Calculated properties

Within a learned potential, on a structure that the potential relaxed and DFT didn't, tetragonal W5Si10Bi8 in P4/mmm, #123 is found to have a volume by a learned potential, on a structure that it relaxed and DFT didn't of 20.38 Å³ per atom, a formation energy by a learned potential, on a structure that it relaxed and DFT didn't of -0.080 eV per atom and an energy above rivals by a learned potential, on a structure that it relaxed and DFT didn't of 113 meV per atom.
Within r2SCAN, intrinsic part, bands filled at 300 K, rhombohedral Ge2Po3 in R-3m, #166 is found to have a spin Hall conductivity in r2SCAN of 553 ħ/e S/cm and a spin Hall conductivity in r2SCAN with the spin along its own flow of 420 ħ/e S/cm.